First-principles data

## tetragonal FeMnBaP2 in I-4m2
DFT-r2SCAN results
formation enthalpy: -0.78 eV atom⁻¹

## monoclinic V2NbS6 in Cm
PET-OMat-S (machine-learned potential) results
remark: doubtful: it includes the strain energy of another functional's geometry
formation enthalpy: -0.90 eV atom⁻¹

## tetragonal Au4PdCa5 in P4/mmm
DFT-HSE06 results
remark: doubtful: it includes the strain energy of another functional's geometry
formation enthalpy: -0.72 eV atom⁻¹

## orthorhombic Au3AgK4C8 in Fmmm
DFT-PBEsol results
formation enthalpy: 0.33 eV atom⁻¹